Computed values

Q: What does r2SCAN on HSE06 geometries give for the point defect Pt_{Ga} in zincblende GaAs (No. 216) (charge -2, spin 1/2, about Cs symmetry, nucleus: As with 4 Ga at 2.45 to 2.47 Å, 6.1 Å from the atom with the most spin, mean of 2 alike)?
A: The quadrupole coupling eQVzz/h of ⁷⁵As is -13.0 MHz and the net spin on the atom (in its Voronoi cell) is 0.024 electrons.